{"formula": "Si4O5N2 with an amorphous structure", "case": "reaction Si-N + HCl → Si-Cl + H-N of one molecule with one Si-N bond, initial (molecule-adjacent, unreacted) state, representative 1.73 Å Si–N bond, Si with 2 O and 2 N, departing N with 3 Si at 123° and 125° to the bond", "xc": "r2SCAN+rVV10", "remark": "a learned potential made the glass", "distance from the attacked Si to the leaving N [Å]": 1.75, "distance from the attacked Si to the molecule's Cl [Å]": 2.97, "distance from the molecule's Cl to the transferred H [Å]": 1.30, "distance from the leaving N to the transferred H [Å]": 2.88}
{"formula": "amorphous SiBCN with 8 at.% H (Si28B24N54C8H10 model)", "case": "reaction Si-N + HBr → Si-Br + H-N of one molecule with one Si-N bond, at one 1.67 Å bond picked as typical, with the attacked Si bonded to 3 N and 1 C, and the leaving N to 3 Si at angles of 124° and 140° to the bond, with the molecule beside it, before it reacts", "xc": "r2SCAN+rVV10", "remark": "the glass is a bond-switching model; other bonds change too", "distance from the attacked Si to the leaving N [Å]": 1.65, "distance from the attacked Si to the molecule's Br [Å]": 2.32, "distance from the molecule's Br to the transferred H [Å]": 1.47, "distance from the leaving N to the transferred H [Å]": 2.58}
{"formula": "amorphous SiOCN with 11 at.% H (Si40O40N18C10H14 model)", "case": "reaction Si-N + CH3OH → Si-OCH3 + H-N of one molecule with one Si-N bond, at one 1.74 Å bond picked for a low transition state, with the attacked Si bonded to 1 O and 3 N, and the leaving N to 3 Si at angles of 110° and 115° to the bond, with the molecule beside it, before it reacts", "xc": "r2SCAN+rVV10", "remark": "the glass is a bond-switching model", "distance from the attacked Si to the leaving N [Å]": 1.74, "distance from the attacked Si to the molecule's O [Å]": 3.37, "distance from the molecule's O to the transferred H [Å]": 0.97, "distance from the leaving N to the transferred H [Å]": 2.53}